Computed values

α-AlF$_3$(01-12), 5c site, ligand transfer F* + SiCl3(CH3) → Cl* + SiFCl2(CH3), which hands Cl to a top Al atom (originally bonded to 5 F), 1.92 nm^2 surface supercell | HSE06-D3(BJ)//r2SCAN+rVV10 (remark: not checked against measurements) | ΔE$_{min}$ of the bound states found relative to the separated reactants -1.46 eV
fluorinated wurtzite ZnO(10-10) with 11.9 F/nm², ligand transfer F* + In(CH3)3 → CH3* + InF(CH3)2, which hands CH3 to a top Zn atom (originally bonded to 4 F and 1 O), 1.34 nm^2 surface supercell | HSE06-D3(BJ)//r2SCAN+rVV10 (remark: not checked against measurements; the surface is metastable, as it has a lower form) | ΔE$_{min}$ of the bound states found relative to the separated reactants -1.70 eV | E(separated products) − E(most strongly bound state found) 2.03 eV